First-principles data

Q: What does DFT (PBEsol) give for Bi2CdO4 [I4/mmm] (at 4 GPa)?
A: The density of states within about 0.2 eV of the Fermi energy is 0.068 states/eV per atom.

Q: What does DFT (PBE) give for Mo2CoPtSi2 [R-3m, No. 166]?
A: The density of states within about 0.2 eV of the Fermi energy is 0.829 states/eV per atom.

Q: What does DFT (PBEsol) give for NiCu2Al [P2/m, No. 10] (+1.2% biaxial strain in the (010) plane)?
A: The density of states within about 0.2 eV of the Fermi energy is 0.450 states/eV per atom, the average v_F is 5.326 10⁵ m/s, the strain energy is 2.268 meV per atom and the average in-plane stress (tensile positive) is 2.712 GPa.

Task: estimate the DFT (PBEsol) result for B2 MgAu (at 8 GPa).
Answer: density of states within about 0.2 eV of the Fermi energy 0.255 states/eV per atom, average v_F 13.18 10⁵ m/s and temperature of fusion (T_fus) 1875 K
When MgAu (Pm-3m) at ambient pressure is measured, the melting point is 1150 °C (thermal analysis).

Task: estimate the WC result for Au2AgIn [Pmm2, No. 25] (+3.6% shear strain between [001] and [100]).
Answer: density of states within about 0.2 eV of the Fermi energy 0.260 states/eV per atom and average v_F 11.43 10⁵ m/s

Q: What does AM05 give for Ba2TiNbO6 [P4/mmm, No. 123] (at 10 GPa)?
A: The density of states within about 0.2 eV of the Fermi energy is 0.183 states/eV per atom.

Task: estimate the DFT (r2SCAN) result for MoBiF [P-6m2, No. 187] (on the lattice of MoSbF).
Answer: density of states within about 0.2 eV of the Fermi energy 0.736 states/eV per atom, degree of spin polarisation around E_F 51.06 % and maximum site-projected spin moment 1.847 μB

Task: estimate the optB86b-vdW result for K2PtCl6-type Rb2WCl6 (-2% biaxial strain in the (111) plane).
Answer: density of states within about 0.2 eV of the Fermi energy 1.118 states/eV per atom

Task: estimate the AM05 result for Sn [R-3].
Answer: density of states within about 0.2 eV of the Fermi energy 0.207 states/eV per atom

Q: What does vdW-DF-cx give for NbVN2 [P3m1] (remark: doubtful: the average over energy may be far from the value at the Fermi level itself, and can even change the other way)?
A: The density of states within about 0.2 eV of the Fermi energy is 0.550 states/eV per atom.

Task: estimate the DFT (r2SCAN) result for HgBiS2 [P3m1] (on the lattice of InBiS2).
Answer: density of states within about 0.2 eV of the Fermi energy 0.552 states/eV per atom and average v_F 2.778 10⁵ m/s

Q: What does PW91 give for Hf2Ta3C5 [R-3m, No. 166] (+0.5% uniaxial strain along [1-100])?
A: The density of states within about 0.2 eV of the Fermi energy is 0.255 states/eV per atom.

Task: estimate the DFT (PBE) result for MgHg2Zn2O5 [C2/m, No. 12].
Answer: density of states within about 0.2 eV of the Fermi energy 0.105 states/eV per atom

Task: estimate the optB86b-vdW result for TiTaVSi6 [P2, No. 3] (+2% biaxial strain in the (100) plane, other dimensions held).
Answer: density of states within about 0.2 eV of the Fermi energy 0.321 states/eV per atom

Task: estimate the DFT (r2SCAN) result for Ta4WN5 [P-6m2, No. 187] (+1% uniaxial strain along [0001]).
Answer: density of states within about 0.2 eV of the Fermi energy 0.237 states/eV per atom, strain energy 2.366 meV per atom and uniaxial normal stress (compression negative) 6.939 GPa

Task: estimate the DFT (PBE) result for SrAl2Si2 [P-3m1].
Answer: density of states within about 0.2 eV of the Fermi energy 0.131 states/eV per atom